Computed values

| compound | space group | system | method | remark | result |
|---|---|---|---|---|---|
| HfO2 | Pca21 | Sr on Hf's site next to Sr on Hf's site, charge -1, spin 1/2, about C1 symmetry, nucleus: O with 1 O at 2.06 Å and 4 Hf at 2.14 to 2.29 Å, 2.06 Å from the atom with the most spin | r²SCAN on HSE06 geometries | the electron may be partly the host's own | quadrupole coupling eQVzz/h of ¹⁷O -5.52 MHz; net spin on the atom (in its Voronoi cell) 0.345 electrons |
| monoclinic ZrO2 | P21/c, no. 14 | carbon–titanium defect pair (C_O–Ti_Zr), charge -1, spin 1/2, on the O site with 4 Zr at a mean 2.21 Å, about C1 symmetry, nucleus: O with 3 Zr at 2.12 to 2.21 Å and 1 Ti at 2.32 Å, 2.57 Å from the atom with the most spin | r²SCAN on HSE06 geometries | this charge is never the stable one | quadrupole coupling eQVzz/h of ¹⁷O -1.25 MHz; net spin on the atom (in its Voronoi cell) 0.060 electrons |
| alpha-Al2O3 | - | magnesium–zinc defect pair (Mg_Al–Zn_Al), charge +1, spin 3/2, about C1 symmetry, nucleus: O with 3 Al at 1.88 to 2.05 Å, 6.18 Å from the atom with the most spin | r²SCAN on HSE06 geometries | - | quadrupole coupling eQVzz/h of ¹⁷O -9.06 MHz; net spin on the atom (in its Voronoi cell) 0.546 electrons |
| magnesium oxide MgO | - | cobalt substituting for magnesium, charge -1, spin 1, about Oh symmetry, nucleus: O with 5 Mg at 2.01 to 2.08 Å and 1 Co at 2.21 Å, 2.21 Å from the atom with the most spin, mean of 6 alike | r²SCAN on HSE06 geometries | - | quadrupole coupling eQVzz/h of ¹⁷O -0.57 MHz; net spin on the atom (in its Voronoi cell) 0.020 electrons |
| hafnium zirconium oxide HfZrO4 | Pc, no. 7 | titanium–hydrogen defect pair (Ti_Hf–H_i), polar orthorhombic phase, Hf and Zr in alternate (001) planes, charge -3, spin 1, about C1 symmetry, nucleus: O with 2 Zr at 2.12 to 2.19 Å, 1 Ti at 2.18 Å and 1 Hf at 2.19 Å, 2.18 Å from the atom with the most spin | r²SCAN on HSE06 geometries | - | quadrupole coupling eQVzz/h of ¹⁷O -1.21 MHz; net spin on the atom (in its Voronoi cell) 0.029 electrons |
| hafnon (HfSiO4) | - | phosphorus–hydrogen defect pair (P_Si–H_i), charge -1, spin 1/2, about C1 symmetry, nucleus: O with 1 Si at 1.63 Å and 2 Hf at 2.12 to 2.27 Å, 3.17 Å from the atom with the most spin | DD-PBE0 on HSE06 geometries | this charge is never the stable one; the sign means little, as η is near 1 | quadrupole coupling eQVzz/h of ¹⁷O -2.76 MHz |
| quartz (SiO2) | P3221, no. 154 | germanium–sulfur defect pair (Ge_Si–S_O), charge -1, spin 1/2, about C1 symmetry, nucleus: O with 2 Si at 1.61 Å, 3.42 Å from the atom with the most spin | r²SCAN on HSE06 geometries | a lower, rearranged state exists | quadrupole coupling eQVzz/h of ¹⁷O -5.25 MHz; net spin on the atom (in its Voronoi cell) 0.016 electrons |
| cubic Y2O3 | Ia-3 | Hf on Y's site next to Zr on Y's site, charge +1, spin 1/2, on the Y site with 6 O at a mean 2.28 Å and the Y site with 6 O at a mean 2.28 Å, about C1 symmetry, nucleus: O with 4 Y at 2.23 to 2.30 Å, 4.45 Å from the atom with the most spin | r²SCAN on HSE06 geometries | - | quadrupole coupling eQVzz/h of ¹⁷O -0.82 MHz; net spin on the atom (in its Voronoi cell) 0.054 electrons |